- monoclinic SrPb2C3O9 in C2, no. 5: AM05 (remark: doubtful: it includes the strain energy of another functional's geometry) formation energy referenced to the R32 phases of PbCO3 and SrCO3 -4.385 meV atom⁻¹